orthorhombic Al3 As1 P2 (Pmm2, #25) was studied in PET-OMat-S+D3(BJ) (machine-learned potential), where its shear modulus (Hill average) equals 43.78 GPa, its Young's modulus (Hill average) equals 111.7 GPa, its highest zone-centre vibration of the computed cell equals 458.0 cm⁻¹ and its energy relative to the Pmn21 order equals 0.386 meV/atom.
Within PBE, orthorhombic Ag1 Co1 Ga2 (Amm2, #38) is found to have a lattice constant a of 3.958 Å, a lattice constant b of 2.711 Å, a lattice constant c of 12.74 Å, a density of 7.442 g/cm³ and a mean distance to the nearest neighbour of 2.487 Å.
orthorhombic B1 Li1 O4 V1 (Pnma, #62) was studied in PBE+U, where its largest spin moment on one atom equals 1.090 μB.
rhombohedral Ag2 Nb1 O6 Ta1 (R3, #146) was studied in SevenNet-0 (machine-learned potential), where its bulk modulus equals 124 GPa.
Within EAM (force field), tetragonal Co3 Fe4 Pt1 (P4/mmm, #123) (remark: doubtful: it relaxed to a cell whose proportions differ from the given one's by over 8%) is found to have a lowest optical phonon at the zone centre (negative if imaginary) of 81.44 cm⁻¹.
rhombohedral Ge1 Mg1 O6 Si1 Zn1 (R3, #146) ((0001) plane strained biaxially by +3%, remaining dimensions unchanged) was studied in PBE, where its mean distance to the nearest neighbour equals 1.897 Å, its shortest distance from Ge to its first shell of neighbours equals 1.916 Å and its longest distance from Ge to its first shell of neighbours equals 2.004 Å.
Within PBEsol, rhombohedral ordered AlP0.5Sb0.5 (R3m, #160) (applied [1-100]–[11-20] shear of +3.6%) (remark: doubtful: the gap is so narrow that the bands may be inverted) is found to have a mean electron effective mass of 0.34 electron masses.
hexagonal Cd2 Pb1 (P6_3/mmc, #194) (pressure: 6 GPa) was studied in PBEsol, where its density of states within about 0.2 eV of the Fermi level equals 0.400 states/eV per atom.
hexagonal Co6 Ge5 Si1 Zr1 (P6mm, #183) was studied in PET-OMat-S (machine-learned potential), where its lowest optical phonon at the zone centre (negative if imaginary) equals -110.5 cm⁻¹.
Within WC, L12 ScIn3 is found to have a density of states within about 0.2 eV of the Fermi level of 0.514 states/eV per atom.
tetragonal SrTiO3 ([001] axis strained uniaxially by -1%) was studied in PBEsol, where its mean transverse strain equals 0.291 %.
Within MACE-MPA-0 (machine-learned potential), monoclinic Cd2 Mg1 O6 Zn3 (Cm, #8) ([001] axis strained uniaxially by -1.5%) is found to have an energy relative to the unstrained cell of 0.733 meV/atom and a uniaxial stress, positive in tension of -1.114 GPa.
tetragonal O8 Pb2 Te1 W1 (I-4, #82) (in the unit cell of Ba2WTeO8) was studied in LAK, where its hole mass (harmonic mean over directions) equals 1.832 m_e.
monoclinic ordered Nb0.5Ta0.5Ga3 (C2/m, #12) was studied in PBEsol, where its calculated band gap equals 0.00 eV.
Within SCAN, rhombohedral BaTiO3 (R3m) (-1.6% biaxial strain in the (10-10) plane) (remark: doubtful) is found to have a hole mass (harmonic mean over directions) of 1.232 m_e.
orthorhombic O8 Sn7 Zn1 (Pmm2, #25) was studied in r²SCAN+D3(BJ), where its lattice constant a equals 3.814 Å, its lattice constant b equals 7.562 Å, its lattice constant c equals 9.521 Å, its density equals 6.194 g/cm³, its mean distance to the nearest neighbour equals 2.158 Å and its shortest distance from O to its first shell of neighbours equals 1.994 Å.
Within PBEsol, ScLaBiAlO6 (R3) is found to have a volume of 12.0 Å³ per atom.
orthorhombic As1 Ga1 In1 P1 (Pmm2, #25) ((100) plane strained biaxially by +1%, remaining dimensions unchanged) was studied in PBE (remark: without LO-TO splitting), where its highest zone-center phonon frequency equals 299 cm⁻¹.
Within PBEsol, hexagonal Mn1 Te1 (P6_3/mmc, #194) ((11-20) plane strained biaxially by +3%, remaining dimensions unchanged) (remark: doubtful) is found to have a longest distance from Mn to its first shell of neighbours of 3.188 Å.
A 2D slab of ordered WS1.5Se0.5 (in-plane uniaxial ε = -0.5%, ⊥ shortest lattice translation) was studied in PBE, where its calculated smallest direct gap equals 1.864 eV.
Within r2SCAN, NaLaSn2O6 (I-42m) is found to have a volume of 12.9 Å³ per atom.
cubic C4 Nb1 Ti3 (P-43m, #215) ([110] axis strained uniaxially by +2%) was studied in SevenNet-l3i5 (machine-learned potential), where its energy relative to the unstrained cell equals 2.148 meV/atom and its uniaxial stress, positive in tension equals 2.523 GPa.
orthorhombic ordered NiGe0.5Si0.5 (Pmn2_1, #31) (-2% (001) biaxial strain) was studied in PBEsol, where its volume equals 12.2 Å³ per atom.
monoclinic Mo2 S7 Se1 W2 (Pm, #6) (-1.5% (001) biaxial strain) was studied in r2SCAN, where its hole mass (harmonic mean over directions) equals 0.757 m_e.